First-principles data

Q: What does DFT (PBEsol) give for CsCl-type MgPd (+2% biaxial strain in the (001) plane)?
A: The density of states within about 0.2 eV of the Fermi level is 0.325 states/eV per atom, the Drude plasma energy (mean over directions) is 7.334 eV, the Drude plasma energy (in the basal plane) is 7.952 eV, the Drude plasma energy (along c) is 5.905 eV, the resistivity times mean free path, ρλ (mean over directions) is 9.620 10⁻¹⁶ Ω m² and the resistivity times mean free path, ρλ (in the basal plane) is 8.093 10⁻¹⁶ Ω m².

Task: estimate the SCC-DFTB (tight binding) result for 4H-metallic silver (at 7.5 GPa).
Answer: density of states within about 0.2 eV of the Fermi level 0.329 states/eV per atom and mean Fermi velocity 11.54 10⁵ m/s

Task: estimate the AM05 result for PdTi (#123) (on the lattice of PdCd).
Answer: density of states within about 0.2 eV of the Fermi level 1.523 states/eV per atom and mean Fermi velocity 3.259 10⁵ m/s

Task: estimate the DFT (PBE) result for NiCuAl₂ (#123).
Answer: density of states within about 0.2 eV of the Fermi level 0.227 states/eV per atom and mean Fermi velocity 9.230 10⁵ m/s

Q: What does optB88-vdW give for Li₂PtGa (#216)?
A: The density of states within about 0.2 eV of the Fermi level is 0.346 states/eV per atom and the mean Fermi velocity is 8.473 10⁵ m/s.

Task: estimate the DFT (PBE) result for RhPtAl₂ (#123).
Answer: density of states within about 0.2 eV of the Fermi level 0.411 states/eV per atom, mean Fermi velocity 6.028 10⁵ m/s, elastic constant C11 199.8 GPa, elastic constant C12 214.2 GPa, elastic constant C13 145.6 GPa and elastic constant C33 303.7 GPa

Task: estimate the DFT (PBE) result for W₂Mo (#164).
Answer: density of states within about 0.2 eV of the Fermi level 0.502 states/eV per atom and mean Fermi velocity 7.730 10⁵ m/s

Task: estimate the rVV10 result for Sn₂Cu (#164).
Answer: density of states within about 0.2 eV of the Fermi level 0.445 states/eV per atom and mean Fermi velocity 10.54 10⁵ m/s

Task: estimate the DFT (PBE) result for hexagonal tantalum disilicide.
Answer: density of states within about 0.2 eV of the Fermi level 0.362 states/eV per atom

Q: What does LAK give for FeSb (P63/mmc) (remark: not the ground state)?
A: The density of states within about 0.2 eV of the Fermi level is 1.275 states/eV per atom, the mean Fermi velocity is 1.959 10⁵ m/s, the spin polarisation near the Fermi level is -74.19 % and the largest spin moment on one atom is 3.000 μB.

Task: estimate the DFT (PBEsol) result for LaRh₂B₂C (#139).
Answer: density of states within about 0.2 eV of the Fermi level 0.369 states/eV per atom, Drude plasma energy (mean over directions) 4.442 eV, Drude plasma energy (in the basal plane) 4.769 eV, Drude plasma energy (along c) 3.704 eV, resistivity times mean free path, ρλ (mean over directions) 13.52 10⁻¹⁶ Ω m² and resistivity times mean free path, ρλ (in the basal plane) 11.90 10⁻¹⁶ Ω m²

Task: estimate the AM05 result for RuPtAgAl (#216).
Answer: density of states within about 0.2 eV of the Fermi level 0.920 states/eV per atom and mean Fermi velocity 3.341 10⁵ m/s

Q: What does DFT-LDA give for LaIn3 (Pm-3m) (+4.5% uniaxial strain along [110])?
A: The density of states within about 0.2 eV of the Fermi level is 0.488 states/eV per atom.

Task: estimate the DFT-LDA result for LiPdIn₂ (#225).
Answer: density of states within about 0.2 eV of the Fermi level 0.247 states/eV per atom and mean Fermi velocity 10.76 10⁵ m/s

Q: What does DFT (PBEsol) give for ReC₂ (#194)?
A: The density of states within about 0.2 eV of the Fermi level is 0.384 states/eV per atom.

Task: estimate the DFT (PBEsol) result for AlB2-type yttrium diboride (at 6 GPa).
Answer: density of states within about 0.2 eV of the Fermi level 0.333 states/eV per atom, mean Fermi velocity 5.930 10⁵ m/s, Drude plasma energy (mean over directions) 5.355 eV, Drude plasma energy (in the basal plane) 5.595 eV, Drude plasma energy (along c) 4.841 eV and resistivity times mean free path, ρλ (mean over directions) 10.94 10⁻¹⁶ Ω m²